Computed values

Q: What does hybrid DFT (HSE06) give for Ga2TeSe2 (#9)?
A: The calculated direct gap Eg^dir is 1.91 eV, the calculated band gap including spin-orbit coupling is 1.75 eV and the calculated direct gap Eg,dir with spin-orbit coupling included is 1.75 eV.